La3Au2Ge2 (C2/m)
functional: r2SCAN meta-GGA
interband ε2 (3 eV): 11
interband ε2 (5 eV): 8.6

Zr7Co2Pd2 (Imm2)
functional: r2SCAN meta-GGA
field gradient Vzz (Co): 6.00 ×10²¹ V/m²
field gradient's asymmetry (Co): 0.35
quadrupole coupling size (Co): 61.0 MHz
highest NQR line (Co): 12.9 MHz

HgPb$_2$F$_6$ (Immm)
functional: r2SCAN + spin-orbit coupling
valence spin splitting: 0.00 meV
valence spin splitting coefficient α: 0.00 eV Å
conduction spin splitting: 0.00 meV
conduction spin splitting coefficient α: 0.00 eV Å

Fe$_2$O$_4$B warwickite (P2$_1$/c)
functional: r2SCAN+U
elastic constant (C11): 224 GPa
elastic constant (C12): 108 GPa
elastic constant (C13): 93.3 GPa
elastic constant (C22): 251 GPa
elastic constant (C23): 120 GPa
elastic constant (C33): 291 GPa